With r²SCAN, we obtain for OsGaO4 in P21/c an avg. NN distance at the Os site (6 neighbors) of 1.951 Å.